Calculations on H in an interstitial position (Hᵢ) in NASICON NaSn₂P₃O₁₂ [#167] with DFT-HSE06 yield a transition level above valence band (+1/-1) of 4.02 eV and a transition level below conduction band (+1/-1) of 1.35 eV.
With DFT-HSE06, we obtain for Te-site N (N(Te)) in BiSb₇Te₁₂ [#12] (crystallographic position 8j, x/a = 0.03, y/b = 0.38, z/c = 0.35) a transition level above valence band (0/-1) of 0.00 eV and a transition level below conduction band (0/-1) of 0.48 eV.
Calculations on O-site N (N(O)) in alpha-Ga₄GeO₈ (crystallographic site 4i, (x, y, z) = (0.11, 0, 0.7)) with r2SCAN with HSE06 band edges yield a transition level above valence band (+1/0) of 0.63 eV, a transition level below conduction band (+1/0) of 3.62 eV, a transition level above valence band (0/-1) of 2.69 eV and a transition level below conduction band (0/-1) of 1.56 eV.
Calculations on a Hg vacancy defect (Vac(Hg)) in stannite SnHgCu₂Te₄ with DFT-HSE06 (remark: further charges may be stable) yield a transition level above valence band (0/-1) of 0.03 eV, a transition level below conduction band (0/-1) of 0.36 eV, a transition level above valence band (-1/-2) of 0.10 eV and a transition level below conduction band (-1/-2) of 0.29 eV.